| Compound | Case | Functional | Remark | Log10 of the forward rate constant in s⁻¹ (200 °C) | Log10 of the forward rate constant in s⁻¹ (300 °C) | Log10 of the forward rate constant in s⁻¹ (400 °C) | Log10 of the backward rate constant in s⁻¹ (300 °C, per site at unit coverages) |
|---|---|---|---|---|---|---|---|
| N2H4* dissociating to NH2NH* + H* on Ru(10-15) at 1.2 chd/nm² | 1.69 nm² cell, chd: 1,3-cyclohexadiene | harmonic transition-state theory on r²SCAN+rVV10//rev-vdW-DF2 | the same calculation in rev-vdW-DF2 missed its lab check on clean surfaces' barriers | 7.8 | 8.7 | 9.4 | 0.2 |